Simulation summary

1. PtRhCu2 in Fm-3m: DFT (PBEsol) electronic DOS in a window of about ±0.2 eV centered on the Fermi energy 1.566 states/eV per atom, mean Fermi velocity ⟨v$_F$⟩ 2.277 10⁵ m/s, spin polarization P close to the Fermi level -24.78 %, C$_{11}$ 214.8 GPa, C$_{12}$ 223.3 GPa, C$_{44}$ 124.4 GPa